First-principles data

According to r²SCAN+rVV10, O2 Se1 Zn3 [P3] has a volume of 14.9 Å³ per atom. According to r²SCAN+rVV10, Ag2 Nb2 S5 [Pnma] has a volume of 19.0 Å³ per atom.